Computed values

* MoOCl3(a) → MoCl3(a) + O(a) on the Mo(110) surface with a preadsorbed aluminum density of 14.3 atoms/nm², supercell area of 1.12 nm²: harmonic transition-state theory on rev-vdW-DF2 (remark: this method missed its lab check on clean surfaces' barriers; may be too fast, as any rise to the separated fragments isn't counted; further bonds break past the saddle) log10 of the reaction probability per collision from the gas (300 °C) 0.0
* thermal ALD of Ir on Ir(111) from Ir(Me-amd)(CO)2, then HCHO, doses: 10 Pa for 2 s then 100 Pa for 10 s, with 5 s purges, Me-amd: N,N'-dimethylacetamidinate: a mean-field microkinetic model on r2SCAN+rVV10//rev-vdW-DF2 (worse than guessing on published processes) (remark: this model missed its lab check; the model has no sink for the precursor's carbon, so any that stays limits growth; self-limited growth, with solid C favoured; growth that counts as self-limited may still rise with the dose) net Ir growth per cycle (300 °C) 5.1 atoms/nm²
* ZB GaAs, W replacing Ga (W_Ga), ground-state structure at each charge state q: DD-r2SCAN (remark: the spin is unsure) lowest principal value of the elastic dipole (positive if it expands the crystal) (charge 0) 1.2 eV, middle principal value of the elastic dipole (positive if it expands the crystal) (charge 0) 1.2 eV, highest principal value of the elastic dipole (positive if it expands the crystal) (charge 0) 2.5 eV
* clean m-HfO2(-111), C atom (bonded to H, C and S; one of 2 alike) of intact adsorbed thiophene, adsorption density 0.76 nm⁻²: HSE06 ΔSCF on r2SCAN+rVV10 geometries (remark: not checked against measurements) core-level C 1s binding-energy shift (relative to C bonded to H, C and S in gaseous thiophene) -0.31 eV